Simulation summary

compound, symmetry, case, functional, distance between Bi and its nearest neighbor Ge in the 0 charge state [Å], off-center displacement of Bi (charge state 0) [Å], distance between Bi and its nearest neighbor Ge in the -1 charge state [Å], off-center displacement of Bi (charge state -1) [Å]
ordered GeSe₀.₂₅S₀.₇₅, No. 2, "substitutional Bi on the Se site, ordered alloy", r2SCAN+rVV10, 2.75, 0.04, 2.74, 0.24